At the rev-vdW-DF2 level, CH₃NH₂/Ni₂Al₃(101̄1) (Al-terminated) shows a shortest N-Al distance (adsorbate N, surface Al) of 2.07 angstrom, an intramolecular C–H bond length of the adsorbed species of 1.10 angstrom, an intramolecular C–N bond length of the adsorbed species of 1.49 angstrom and an intramolecular N–H bond length of the adsorbed species of 1.03 angstrom.